ditantalum nitride (Ta2N) (P-31m), Br(i) migration, direction of maximum diffusivity, lying in (001), in 1 bar HBr + 1 bar H2, extrapolated from the dilute limit ignoring compound formation by r2SCAN + harmonic transition-state theory (remark: not checked against measurements; the lowest interstitial has a host atom off its site, which may take a high barrier to reach; in the undisturbed crystal it would dissolve less, bind to vacancies more strongly and perhaps move faster; the small cell strains the interstitial, raising its energy; the small cell strains the saddle, raising its energy; reaching this path from the most stable site may cost more) => log10 of the permeability in atoms/(m s) (100 °C) -103.3, log10 of the permeability in atoms/(m s) (400 °C) -50.2, log10 of the permeability in atoms/(m s) (800 °C) -25.5
CH2CHCHCH2(ads) → CH2CHCHCH(ads) + H(ads) on the Ir(100) surface by optB88-vdW//rev-vdW-DF2 (remark: the same calculation in rev-vdW-DF2 missed its lab check) => activation barrier from the adsorbed reactant 0.48 eV, energy of the transition state relative to the gas-phase reactant -2.46 eV
magnesium oxide (MgO), Na(Mg)–Ti(Mg), charge 0, spin 1/2, about Cs symmetry, nucleus: Ti with 6 O at 1.98 to 2.12 Å, part of the defect and with the most spin by HSE06 (remark: not checked against measurements) => quadrupole coupling eQVzz/h of ⁴⁷Ti 36.9 MHz, field-gradient asymmetry η 0.18
non-crystalline In–Ga–Zn oxide with [In]:[Ga]:[Zn] = 1:4:1, In atom (with a share of the trapped electrons; neighbours O at 2.16, 2.20 and 2.28 Å; nearest metal Ga at 2.83 Å; 2.54 Å from the defect) at interstitial H (charge -1; as a hydroxyl; nearest metals Ga at 2.4 Å, Ga at 2.5 Å, In at 2.5 Å, Ga at 3.3 Å and Ga at 3.5 Å) by HSE06 on r2SCAN geometries (remark: such values missed their lab check, which had only other elements; a learned potential made the glass; the structure isn't a minimum in HSE06; metals trap two of the electrons, and in HSE06 such forms are almost never as stable as charge +1; includes a lasting rearrangement of the glass) => quadrupole coupling C_Q of ¹¹⁵In -270 MHz, field-gradient asymmetry η 0.45
amorphous phase of GeSe, reaction Ge-Ge + HF → Ge-F + H-Ge of one molecule with one Ge-Ge bond, d(Ge–Ge) = 2.62 Å, site selected for a low-lying TS, attacked Ge (2 Se + 2 Ge), leaving Ge (1 Se + 2 Ge, at 81° and 101° to the bond) by r2SCAN+rVV10 (remark: this method missed its lab check on reaction energies; a learned potential made the glass; other bonds change too) => free energy of reaction (each gas at 1 bar, 25 °C) 0.99 eV, free energy of reaction (each gas at 1 bar, 400 °C) 1.54 eV, free energy of reaction (each gas at 1 bar, 900 °C) 2.23 eV
silicon (Si), Bi(Si)–Zn(Si), charge 0, spin 1/2, about Cs symmetry, nucleus: Si with 4 Si at 2.35 to 2.36 Å, 6.05 Å from the atom with the most spin, mean of 2 alike by r2SCAN on HSE06 geometries (remark: probably depends on the cell's size) => net spin on the atom (in its Voronoi cell) 0.025 electrons
(0001)-oriented SiO2 in the α-quartz phase with an uncovered, siloxane-bridged surface, reaction WF6 → WF5* + F* (dissociative adsorption), cell area 1.44 nm² by HSE06-D3(BJ)//r2SCAN+rVV10 with a ωB97M-V cluster correction (remark: r2SCAN+rVV10 missed its lab check on barriers; another bond may react more easily; may be largely strain) => reverse barrier 0.12 eV
gaseous Co(CO)2(NO)(SMe2), name: dicarbonyl(dimethyl sulfide)(nitrosyl)cobalt by binary-encounter-Bethe (BEB) theory on Hartree-Fock orbitals with an ωB97M-V threshold (remark: not checked against measurements; its ionization threshold is unsure; Hartree-Fock's electronic state differs from DFT's, so it's rougher; spin-contaminated) => peak total electron-impact ionization cross section 18.9 Å², electron energy at the peak of the ionization cross section 94 eV